First-principles data

According to r2SCAN+rVV10, a free-standing (-111) slab of monoclinic (P21/c) HfO2 with 6 cation layers (adsorbate-free, 2 Sc substituted for Hf and 1 O removed per 44 Å² cell, Sc at the film center) (remark: not checked against measurements) has a mean Δ bond vector, doped vs undoped, cation layer 1 from the surface, symmetrized over both faces of 0.04 Å, a mean Δ bond vector, doped vs undoped, cation layer 2 from the surface, symmetrized over both faces of 0.05 Å and a mean Δ bond vector, doped vs undoped, cation layer 3 from the surface, symmetrized over both faces of 0.25 Å. According to binary-encounter-Bethe (BEB) theory on G0W0 levels//ωB97X-D3(BJ), gaseous Ni(CO)3 (name: tricarbonylnickel) (remark: not checked against measurements) has a total EI cross section (70 eV) of 12.5 Å², a total EI cross section (100 eV) of 13.1 Å², a total EI cross section (200 eV) of 11.8 Å², a total EI cross section (500 eV) of 7.89 Å² and a total EI cross section (1000 eV) of 5.07 Å². According to TASK, interstitial O near the interface of SiO2 on Si(001) (model 2) (5.7 Å into the amorphous SiO2 from interface 2, bonded to 1 O + 1 Si at charge 0, bonded to 2 Si at charge -2) (remark: one site in one model; the same calculation in HSE06 missed its lab check) has an effective U for charge state -1 of -0.08 eV. According to DD-PBE0 on HSE06 geometries, a pair made of a C atom occupying an O lattice site and a Si atom occupying an Al lattice site in alpha-aluminium oxide [R-3c] (charge +2, spin 1/2, about C1 symmetry, nucleus: Al with 6 O at 1.83 to 2.01 Å, 2.95 Å from the atom with the most spin) has an aluminum-27 nuclear quadrupole coupling eQV_zz/h of 5.83 MHz and a net spin within the atom's Voronoi cell of 0.006 electrons. At the HSE06 on r2SCAN geometries level, a Ga atom (bonded to 4 O and 1 H; to 5 O without the defect; 1.75 Å from the defect) at an O vacancy holding two H (charge +2; as one H on metal and a hydroxyl; the missing O was bonded to 2 Ga and 1 Zn; nearest metals Ga at 1.8 Å, Ga at 1.9 Å, Zn at 3.2 Å, Ga at 3.4 Å and Ga at 3.5 Å) in amorphous Ga-Zn oxide (Ga:Zn = 2:1) (remark: such values missed their lab check; a learned potential made the glass) shows a ⁷¹Ga NMR quadrupolar coupling parameter C_Q of 18.0 MHz. According to PBEsol on rescaled r2SCAN geometries, a suspended (101)-oriented film, 0.44 nm in thickness, of zirconium trialuminide [I4/mmm] (D0_23 structure, 9-layer slab, both surfaces Al-terminated, cut plane 0.49 Å above the next Al layer, T = 300 K, current along [1-1-1]) (remark: not checked against measurements; the relaxation wasn't fully converged; functionals differ widely on its moments) has a Sharvin conductance per unit width with EF shifted by -0.2 eV of 2.77 G₀/nm, a Sharvin conductance per unit width with EF shifted by -0.1 eV of 3.10 G₀/nm, a Sharvin conductance per unit width with EF shifted by +0.1 eV of 2.77 G₀/nm and a Sharvin conductance per unit width with EF shifted by +0.2 eV of 2.94 G₀/nm. At the DFT (LDA) level, polar orthorhombic ZrO2 (space group 29) with cation-site Er at 6.25% and compensating O vacancies on 1.56% of the O sublattice (on a (111) polar-phase template at -2% epitaxial strain, in its own energetically favored orientation, one Zr30Er2O63 quasirandom configuration) (remark: not checked against measurements) shows a short lattice constant of the pseudocubic cell of 5.005 Å, an intermediate pseudocubic lattice parameter of 5.032 Å and a longest edge of the pseudocubic cell of 5.171 Å. According to DFT-r2SCAN, an O atom (neighbours Zn at 1.93 Å (which has 4 O), Zn at 2.03 Å (3 O), Zn at 2.03 Å (4 O), Zn at 2.08 Å (5 O); 3.26 Å from the defect) at an O vacancy holding one H (charge -1; as H on metal; the missing O was bonded to 1 In, 1 Ga and 2 Zn; nearest metals Zn at 1.6 Å, Zn at 1.8 Å, Ga at 2.2 Å, In at 2.3 Å and Zn at 2.6 Å) in amorphous 1:3:6 indium-gallium-zinc oxide (remark: not checked against measurements; a learned potential made the glass; it may ionize in a larger cell; metals trap two of the electrons, and in HSE06 such forms are almost never as stable as charge +1; without the cell's charged background, about 0.2 eV higher per unit of positive charge; with the core hole its sign may differ) has an initial-state O 1s core-level shift (CLS) from the mean O binding energy in the defect-free film of -0.43 eV and a ΔEB(O 1s, initial state) with respect to the same site in the defect-free cell of -0.69 eV. According to HSE06 on r2SCAN geometries, an O atom (bonded to 1 Ga and 2 Zn; 2.96 Å from the defect) at interstitial H (charge -1; as H on metal; nearest metals Zn at 1.7 Å, Zn at 2.0 Å, Zn at 2.4 Å, Zn at 2.5 Å and Zn at 2.9 Å) in amorphous Ga-Zn-O with Ga:Zn = 1:5 (remark: such values missed their lab check; a learned potential made the glass; usually not the lowest form at this charge) has a ¹⁷O quadrupole coupling constant (C_Q) of 5.35 MHz. According to r2SCAN+rVV10 on rev-vdW-DF2 geometries, an ordered monolayer of the carboxylic acid C3H6O2 (R-COOH → RCOO* + ½ H2, R = ethyl) on bare Ni(111) (4.81 molecules per nm², 1 per cell) (remark: not checked against measurements) has a reaction energy per molecule relative to the uncoated surface and gas-phase molecules (negative = favorable) of -1.31 eV and a work function Φ of the uncoated substrate of 5.02 eV. At the ωB97X-D3(BJ) level, the transition state of the gas-phase abstraction Pt(CH3)2(cod) + NH2 → Pt(cyclo[CH2CH2CHCHCH2CHCHCH])(CH3)2 + NH3 (doublet path; cod: 1,5-cyclooctadiene) shows a r_C–H (breaking bond) of 1.25 Å, a Mayer bond order for the C-H bond being cleaved of 0.59, a length of the forming N–H bond of 1.36 Å and a N–H Mayer bond order (forming bond) of 0.46. According to DFT-HSE06, interstitial H near the interface of Hf0.5Zr0.5O2/SiO2 on Si(001) (0.7 Å into the amorphous SiO2 from interface 2, the first interface of SiO2 with Hf0.5Zr0.5O2, bonded to 1 O at charge +1, bonded to 1 Hf + 1 Zr at charge -1) (remark: one site in one model; one charge is only metastable; the H stays a proton, with its electrons on the stack's own atoms; this method missed its lab check; includes rebonding) has a ΔQ between the relaxed geometries of charge states +1 and 0 of 13.5 amu^½ Å. At the r2SCAN on r2SCAN+rVV10 geometries level, an O atom (in C4H13N2OSi; bonded to H and Si; accepting an H bond from O, donating an H bond to O) of the adsorbed product of the step O-SiH(NMe2)2* + H2O2 → O-Si(NMe2)2(OH)* + H2O (earlier: SiH(NMe2)3 binds at O-H and loses NMe2 as HNMe2) on α-cristobalite SiO2(101) with 4.9 Q³ silanols/nm² (θ = 0.61 nm⁻²) (remark: the product may have lower forms) shows a net Bader charge of the oxygen atom in the ground state of -1.49 e, a Q_Bader of O (final state, incl. core-hole charge) of -1.03 e and an adsorbate Bader electron gain in the core-hole state (overstates charge transfer) of 0.12. At the DFT-r2SCAN level, off-center C_Al in Al3Ni [Pnma] (Al 8d site) (remark: not checked against measurements) shows an E_f − E_f,min for C sites, Al-rich limit bounded by zero native defect formation energy of 1.97 eV, an E_f − E_f,min for C sites, Ni-rich limit bounded by zero native defect formation energy of 0.81 eV and an E_f − E_f,min for C sites at mid-range chemical potentials of 1.13 eV. At the DD-PBE0 on r2SCAN geometries level, amorphous Nb2O5 with one added Co atom (q = +2, midgap Fermi level, mean over the most stable site in each supercell) (remark: not checked against measurements; a learned potential made the glass) shows a solution energy (atomic Co reference) of -6.24 eV. According to RPBE ΔSCF on r2SCAN+rVV10 geometries, a Ti atom (bonded to 4 N, and to 2 Si of the surface) of intact adsorbed Ti(NMe2)4 on pristine C54 TiSi2(001) (θ = 0.64 nm⁻²) (remark: not checked against measurements; the thin slab distorts; the surface is metastable, as it has a lower form; partly dissociated, with a bond stretched by over 18%; less sure for a transition metal in a compound) has a core-level Ti 2p3/2 binding-energy shift (relative to Ti bonded to 4 N in gaseous Ti(NMe2)4, after adding the adsorbate-free surface's work function) of -1.75 eV. At the LC-ωPBE-D3(BJ)/SMD//B3LYP-D4 level, the reaction Si(SiH3)(OH)2-SiH3 + H2O (Si-Si cleavage, aqueous, Si cluster model) (microsolvated by 6 additional waters, in pure water, associative channel) (remark: this method missed its lab check; the change with temperature is unreliable) shows a log10 of the per-bond transition state theory rate in s⁻¹ at 80 °C in pure H2O of -2.4 and a log10 of the per-bond transition state theory rate in s⁻¹ at 160 °C in pure H2O of -1.4. At the PBEsol on HSE06 geometries level, Mo on Ga's site in β-Ga2O3 [C2/m] (charge +1, spin 1, on the Ga site with 6 O at a mean 2.00 Å, about C1 symmetry, nucleus: Ga with 4 O at 1.82 to 1.87 Å, 3.36 Å from the atom with the most spin) (remark: the isotropic part lacks core polarization) shows an isotropic hf interaction constant a of ⁶⁹Ga of 45.5 MHz and a ⁶⁹Ga anisotropic hyperfine parameter b (A∥ = a + 2b) of 1.94 MHz. According to DFT-HSE06, Al on C's site in 4H-SiC [P63mc] (4H polytype, hexagonal (h) C site, charge +3, 2 unpaired electrons, Al relaxed off the site, like an interstitial beside a vacancy) (remark: its small supercell probably lowers the symmetry; from a small supercell, whose images affect the defect strongly) has an on-site force constant of Al along the softest direction of 13.1 eV/Å², a middle eigenvalue of the on-site force-constant matrix of Al of 22.0 eV/Å² and an Al self-force constant along the stiffest principal axis of 22.2 eV/Å². At the PBEsol on r2SCAN geometries level, In_W substitutional defect in amorphous Ni55W45 (sample mean, one value per site) (remark: not checked against measurements; a learned potential made the glass; only 1 site gave a value) shows an energy of substitution with In and W chemical potentials taken from the bulk elements of 0.84 eV. According to PBEsol on HSE06 geometries, C on B's site next to Si on B's site in BN [F-43m] (charge +1, spin 1/2, about Cs symmetry, nucleus: N with 2 B at 1.49 Å and 1 Si at 1.63 Å, 2.07 Å from the atom with the most spin) (remark: this charge is never the stable one) has a ¹⁴N Fermi contact hyperfine constant of 64.6 MHz, a ¹⁴N anisotropic hyperfine constant b (A∥ = a + 2b) of 7.12 MHz, a CQ(¹⁴N) of -1.06 MHz and a net spin within the atom's Voronoi cell of 0.140 electrons. At the harmonic transition-state theory on rev-vdW-DF2 level, the reaction Ru(C6H6)(chd)* → Ru(chd)* + C6H6* on Ru(10-15) precovered with 5.9 CO per nm² (1.69 nm² cell, chd: 1,3-cyclohexadiene) (remark: this method missed its lab check on clean surfaces' barriers; the barrier may be too high, as the path starts above the reactants' lowest state; any barrier to entering the layer is left out; may be too fast, as any rise to the separated fragments isn't counted) shows a log10 of the reactive sticking coefficient at 300 °C, neglecting site blocking by the layer of 0.0. At the ωB97X-D3(BJ) level, gaseous NbCl4(NEtMe)⁺ (doublet, cation of: tetrachloro(ethylmethylamido)niobium) (remark: the ion is at best metastable) shows a shortest central atom–ligand distance d(Nb–Cl) of 2.207 Å, a maximum Nb–Cl distance (central atom to ligand) of 2.282 Å, a R_Nb–N of 2.132 Å, a smallest angle between two Nb–Cl bonds at the same Nb atom of 97 deg, a maximum Cl–Nb–Cl valence angle of 154 deg and a smallest angle between Nb–Cl and Nb–N bonds at the same Nb atom of 77 deg. According to harmonic transition-state theory on r2SCAN+rVV10//rev-vdW-DF2, Ni(tmeda)Cl2* + AlH3* → Ni(tmeda)Cl* + AlH3Cl* on the Al-terminated NiAl(100) surface (tmeda: tetramethylethylenediamine) (remark: the same calculation in rev-vdW-DF2 missed its lab check on barriers) has a log10 k_fwd (s⁻¹ per site, unit coverages) at 200 °C of 6.6, a log10 k_fwd (s⁻¹ per site, unit coverages) at 300 °C of 7.8, a log10 k_fwd (s⁻¹ per site, unit coverages) at 400 °C of 8.6 and a base-10 logarithm of the per-site reverse rate constant in s⁻¹ at 300 °C and unit coverages of 6.5. At the DFT-r2SCAN level, an interstitial H atom near the interface of a HfSiO4 layer on Si(001) (0.2 Å into the amorphous HfSiO4 from interface 2, the lower (001) face of Si against HfSiO4, bonded to 2 Si at charge +1, bonded to 1 Si at charge -1) (remark: one site in one model; the same calculation in HSE06 missed its lab check) shows an effective U for charge state 0 of 0.29 eV. At the r2SCAN with semicore states level, an In atom (bonded to 6 O at 2.16 to 2.23 Å) in amorphous In-Zn-O with In:Zn = 2:1 (quenched structure 5, no defects) (remark: such values missed their lab check, which had only other elements; a learned potential made the glass) shows a ¹¹⁵In quadrupolar coupling constant C_Q of -163 MHz. At the optB88-vdW//rev-vdW-DF2 level, the N2H4* → 2 NH2* step on Mo(110) bearing an adlayer of 3.6 PF3/nm² (simulation cell of 1.12 nm² in the surface plane) (remark: not checked against measurements) shows a ΔEr (each adsorbed species calculated separately) of -2.39 eV. According to DFT-r2SCAN, substitutional Ga on the As site at the As core of a Lomer dislocation in gallium(III) arsenide [F-43m] (Burgers vector 1/2⟨110⟩, line along ⟨110⟩, glide plane (001), core structure: 5/7 ring, one defect per 16.0 Å of line) (remark: this method missed its lab check in Si; may be much too strong, as the cell's other dislocations add to the shear; includes the potential of a charged line, which depends on the cell; the crystal between the cell's cores is strongly sheared) has a binding energy to the dislocation in charge state -1 (positive = attractive) of 0.95 eV and a binding energy to the dislocation in charge state -2 (positive = attractive) of 1.50 eV. According to PBEsol ΔSCF on r2SCAN+rVV10 geometries, a C atom (bonded to 2 O and C) of intact adsorbed acetic acid on hydroxylated (-111) surface of monoclinic HfO2 (2.3 terminal OH/nm², 2.3 bridging OH/nm², 2.3 H2O/nm²) (θ = 0.76 nm⁻²) (remark: not checked against measurements; at best metastable, as a reacted form is lower; less sure, as electrons probably drifted into a level that the hole pulls down) has a C 1s core-level shift (CLS) from the line of C with bonds to 2 O and to C in gas-phase AcOH of -1.20 eV. According to r2SCAN with semicore states, a Ga atom (bonded to 5 O at 1.91 to 2.03 Å) in amorphous In-Ga oxide (In:Ga = 1:2) (defect-free, quenched sample 4) (remark: such values missed their lab check; a learned potential made the glass) has a ⁷¹Ga NMR quadrupolar coupling parameter C_Q of -14.9 MHz. At the DFT-HSE06 level, a pair made of a C atom occupying a N lattice site and a Sc atom occupying an Al lattice site in w-aluminium nitride (charge 0, spin 1/2, about C3v symmetry, nucleus: Al with 4 N at 1.90 to 1.91 Å, 2.84 Å from the atom with the most spin) shows an aluminum-27 nuclear quadrupole coupling eQV_zz/h of 2.77 MHz, an EFG asymmetry (Vxx − Vyy)/Vzz of 0.00, a net spin within the atom's Voronoi cell of 0.002 electrons and a net p-electron spin within the atom's projector augmented-wave sphere of -0.002 electrons. At the ωB97M-V//r2SCAN+rVV10 level, SiF4 adsorbed on Si(111)-(1×1)-Cl with monolayer Cl termination of the top Si atoms (molecular adsorption, coverage 0.87 nm⁻²) (remark: not checked against measurements) shows a binding energy to the surface (negative if bound) of -0.18 eV.